First-principles data

## rubidium vanadium oxide RbVO3 (space group Pbcm, no. 57)
DFT-r2SCAN results
electron self-trapping energy: 0.63 eV
depth of the self-trapped electron's level: 1.55 eV
depth of the level of an electron self-trapped on V: 1.55 eV

## delafossite AuAlO2(01-12) surface (space group R-3m, no. 166)
DFT-r2SCAN results
ionization potential: 4.71 eV

## aluminum telluride Al2Te3 (space group Cc, no. 9)
r2SCAN+rVV10 results
density: 4.54 g/cm³
energy above competing phases: 7 meV/atom
cohesive energy: 3.50 eV/atom
experiment: Al2Te3 (defect wurtzite): density 4.5 g/cm³; Al2Te3 (phase not stated): cohesive energy 3.36 eV per atom (heats of formation)

## intermetallic LiPt3 (space group Pm-3m, no. 221)
DFT-PBE results
calculated band gap: 0.00 eV

## calcium lanthanum silicide CaLaSi (space group P63/mmc, no. 194)
DFT-r2SCAN results
net moment: 0.00 μB per atom

## La2C2Te(10-1) surface (space group C2/m, no. 12)
r2SCAN+rVV10 results
work function: 2.89 eV

## TlBiCl6 (space group C2/m)
optB86b-vdW results
energy of formation: -0.98 eV per atom

## BeAl2O4 (space group Fd-3m)
r2SCAN+rVV10 results
density: 3.73 g/cm³
energy above competing phases: 53 meV/atom
cohesive energy: 6.49 eV/atom
experiment: BeAl2O4 (chrysoberyl, Pnma): density 3.72 g/cm³ (yellow gem)